Calculated properties

Crystal; Space group; Case; Functional; Remark; Result; observed
SrAuO2; C2/m; -1.5% uniaxial strain along [010], other dimensions held; r2SCAN; -; "strain-induced change in total energy 2.299 meV/atom; uniaxial stress σ (positive in tension) -2.847 GPa"; -
Pb₃S₄Sn; P4/mmm, #123; P4/mmm configuration; r2SCAN; doubtful: the cells may differ in a second way, such as a distortion that only some of them made, so their differences needn't come from the stated change; configurational energy (Pmn21 ordering taken as zero) 10.42 meV/atom; -
BrSbSe; P6₃mc, #186; -; r2SCAN+D3(BJ); -; atomic volume 29.9 Å³/atom; -
chalcopyrite As₂CdSn; -; (001)-plane biaxial strain: -1.5%; AM05; -; "strain-induced change in total energy 3.148 meV/atom; average in-plane normal stress (+ tensile, − compressive) -1.045 GPa"; -
C₃Ge₂; Imm2, #44; -; r2SCAN+rVV10; -; "mass density 5.422 g/cm^3; ⟨dNN⟩ 1.844 angstrom; unit cell dimension a 2.750 angstrom; length of lattice vector b 2.833 angstrom; lattice parameter c 28.51 angstrom; Ge-site bond distance averaged over the first neighbor shell 2.282 angstrom"; -
V2TiReS8; Pmm2; Pmm2 order with 0% unlike pairs; r2SCAN+D3(BJ); -; "mean density of states in a window of roughly ±0.4 eV centred on EF 0.251 states/eV per atom; spin polarization around the Fermi energy -22.38 %; largest single-site spin moment (m_max) 0.988 Bohr magnetons; total energy with respect to the Pmm2 configuration with 57% unlike-atom pairs -0.073 meV/atom"; -
CoPd₃; Cmmm, #65; -; PBEsol; -; magnetic moment per atom 0.76 μB per atom; CoPd3 (phase not stated): saturation moment per atom 0.85 μB (extrapolated to 0 K and infinite field, magnetic induction)
WFe3Ni4; I4/mmm; -; MACE-MPA-0 (machine-learned potential); -; bulk elastic modulus 214 GPa; -
Mg₃S₂Te; P6₃mc, #186; -; AM05; -; calculated energy band gap 1.56 eV; -
CoFe₅Ga₂; Pbam, #55; ε_[100] = -1.5%, uniaxial; PBEsol; -; "mean density of states in a window of roughly ±0.4 eV centred on EF 0.759 states/eV per atom; spin polarization around the Fermi energy -51.09 %; largest single-site spin moment (m_max) 2.416 Bohr magnetons; strain-induced change in total energy 1.554 meV/atom; uniaxial stress σ (positive in tension) -2.877 GPa"; -
Ag₂As₂BaMgO₈; P-3, #147; -; LAK; -; calculated lowest direct bandgap 3.034 eV; -
MgZn2O3; P3m1; -1.2% uniaxial strain along [11-20]; r2SCAN; without LO-TO splitting; highest phonon wavenumber at q = 0 (without LO–TO splitting) 635 cm^-1; -